At the r²SCAN level, Al at the bcc Mo Σ19 (116)[1-10] symmetric tilt boundary (substituting on the most compressed Mo site, one solute atom per 0.61 nm²) (remark: this method missed its lab check) shows a dopant or impurity segregation energy, bulk Mo substitutional site as zero (negative if trapped) of -0.67 eV.